DFT results

ordered Ba2Cu2Te0.5S0.5Se2 (P-1) | HSE | E_f: -1.31 eV/atom
Mo3S5Te (Cm), isolated sheet, 1-layer-thick film | MACE-MPA-0+D3(BJ) (machine-learned potential) | E_f: -0.75 eV/atom
Sc3Se (I-4) | HSE (remark: doubtful: it includes the strain energy of another functional's geometry) | E_f: -0.81 eV/atom
AsSb3P2 (Cm) | r2SCAN+D4 (remark: doubtful: it includes the strain energy of another functional's geometry) | E_f: 0.08 eV/atom
ordered GaP0.4As0.2Sb0.4 (Imm2) | HSE | E_f: -0.34 eV/atom
HfZr2C3 (I4/mmm) | HSE (remark: doubtful: it includes the strain energy of another functional's geometry) | E_f: -1.02 eV/atom
Mg4Sc5Rh (P4/mmm) | HSE (remark: doubtful: it includes the strain energy of another functional's geometry) | E_f: -0.28 eV/atom
PuOs2Si2 (I4/mmm) | MACE-MPA-0 (machine-learned potential) | E_f: -0.61 eV/atom
CrAlSe3 (Cmc2_1), isolated sheet, 1-layer-thick film | r2SCAN+rVV10 | E_f: -0.88 eV/atom
HfTi2C2N (I4mm) | r2SCAN+SOC | E_f: -1.34 eV/atom
MoPt2Si2Ge (Pmc2_1) | r2SCAN+D3(BJ)-ATM+SOC (remark: doubtful: it includes the strain energy of another functional's geometry) | E_f: -0.55 eV/atom
Ti2PdGe2 (P4/mbm) | PET-OMAD-S (machine-learned potential) | E_f: -0.70 eV/atom
CsK2Li3Se3O12 (Imm2) | SCAN+rVV10 (remark: doubtful: it includes the strain energy of another functional's geometry) | E_f: -1.59 eV/atom
Mg7ScRh2Ag6 (I4mm) | LDA | E_f: -0.38 eV/atom
Cs4OBr2 (I4/mmm) | TPSS (remark: doubtful: it includes the strain energy of another functional's geometry) | E_f: -1.51 eV/atom
La3RhZn3Sn2 (P-62m) | r²SCAN | E_f: -0.69 eV/atom
TaV4S8 (C2/m) | r²SCAN | E_f: -1.17 eV/atom
InGeTe3 (P-31m) | r2SCAN+D3(BJ) | E_f: -0.27 eV/atom
ordered AuBr0.5I0.5 (P4_2cm), isolated sheet, 1-layer-thick film | optB88-vdW | E_f: -0.11 eV/atom
Ba3AlN3 (P6_3/m) | HSE (remark: doubtful: it includes the strain energy of another functional's geometry) | E_f: -0.74 eV/atom
MgZrPdAg (F-43m) | HSE (remark: doubtful: it includes the strain energy of another functional's geometry) | E_f: -0.44 eV/atom
Ti3Fe2Al (P4/mmm) | PET-OMat-S (machine-learned potential) | E_f: -0.37 eV/atom
ordered In0.6Al0.4Sb (I-4m2) | MACE-MPA-0+D3(BJ) (machine-learned potential) | E_f: -0.05 eV/atom
ordered Sn0.5Ge0.5 (P2_1) | PBEsol+D3(BJ) (remark: doubtful: it includes the strain energy of another functional's geometry) | E_f: 0.06 eV/atom
ordered MnAl0.25Ga0.75Ge (I4mm) | GGA-PBEsol | E_f: -0.17 eV/atom
B-Ta2O5 | WC (remark: doubtful: it includes the strain energy of another functional's geometry) | E_f: -2.89 eV/atom [experiment: Ta2O5 (phase not stated): formation enthalpy -2090 kJ/mol (298 K)]
LaRhSn3 (I4mm) | GGA-PBEsol | E_f: -0.70 eV/atom
Sc6PtTe2 (P-62m) | GGA-PBEsol | E_f: -0.92 eV/atom
Ge2Te3 (P-31m) | LDA | E_f: -0.03 eV/atom
Al12Si (Im-3) | r²SCAN | E_f: 0.13 eV/atom
Zr5In (Cmmm) | r²SCAN | E_f: -0.18 eV/atom
Sc2ZrZn (P4/mmm) | GGA-PBEsol | E_f: -0.20 eV/atom